Computed values

| crystal | space group | case | functional | mean outward shift of the defect site's first shell of neighbours [Å] | largest shift of a host atom [Å] |
|---|---|---|---|---|---|
| WCr2PtN | P4/mmm | neutral V_Cr defect, 40-atom cell | r2SCAN | -0.027 | 0.153 |
| Cd3Zn4S4Se3 | R3m | neutral S-on-Se antisite (site 2 of 3), 42-atom cell | HSE06 | -0.087 | 0.095 |
| Li2ThTl2S4 | C2/m | neutral Th vacancy, 36-atom cell | r2SCAN | 0.149 | 2.322 |
| InAl5P6 | C222 | neutral V_Al defect (site 3 of 3), 24-atom cell | r2SCAN | 0.006 | 0.069 |
| ZrPtPdIn | F-43m | neutral Zr-on-Pt antisite, 32-atom cell | r2SCAN | 0.128 | 0.363 |
| PuCl3 | P6_3/m | neutral V_Pu defect, 24-atom cell | PBEsol | 0.104 | 0.199 |
| TaMo4Si3 | C2/c | neutral Ta vacancy, 32-atom cell | r2SCAN | -0.201 | 0.278 |
| La2Au3Zn6 | P31m | neutral V_Au defect, 33-atom cell | r2SCAN | -0.068 | 0.203 |